Simulation summary

Calculations on Nb$_{4}$TaC$_{2}$N$_{3}$ (P$\bar{6}$m2) with DFT-PBE yield a mass per unit volume of 9.188 g/cm³, an average nearest-neighbor distance ⟨d$_{NN}$⟩ of 2.229 Å, an a of 2.998 Å, a lattice parameter c of 14.37 Å and an average distance from the Ta site to its 6 nearest neighbors of 2.271 Å.

With r2SCAN+rVV10, we obtain for the molybdenum rhenium selenide MoReSe$_{4}$ (Cm) (at the lattice parameters of MoReS$_{4}$) a theoretical bandgap energy of 0.0 eV.

With PET-OMat-S (machine-learned potential), we obtain for intermetallic MnCoNi$_{6}$ (P4/mmm) ((001)-plane biaxial strain: +1.6%, cell clamped out of plane) a strain energy per atom of 6.777 meV atom⁻¹ and a ⟨σ$_{∥}$⟩ (tension positive) of 5.980 GPa.

Experimentally, MnTe2 (pyrite, Pa-3) has an ordered moment of 5 μB (for Mn). Calculations on manganese ditelluride (P6$_{3}$/mmc) with revPBE yield a DOS within ~0.2 eV of E$_{F}$ of 0.373 states/eV per atom, a spin polarisation near the Fermi level of 62.29 % and a maximum spin magnetic moment on a single atom of 3.625 μ_B.